Simulation summary

Crystal & Symmetry & Functional & Volume [Å³/atom] \\
\hline
KCaPuCl₆ & P3̄1c, trigonal & r²SCAN+U & 32.6 \\
Ho2Sc2BCl5 & C2/m & r2SCAN meta-GGA & 22.7 \\
Sr₂Cu₂NpS₅ & C2/m, monoclinic & r2SCAN meta-GGA & 21.7 \\
Tl₃CdNp₂O₉ & P3̄m1, trigonal & r²SCAN+U & 15.6 \\
LaMnRuSi₂ & I4̄m2, tetragonal & r2SCAN meta-GGA & 17.8 \\
SrZr2F11 & Ibam & r2SCAN meta-GGA & 16.3 \\
La₃Os & Pnma, orthorhombic & r2SCAN meta-GGA & 31.4 \\
C₁₀H₇F₃N₂O₂S & P1̄, triclinic & r²SCAN+rVV10 & 10.1 \\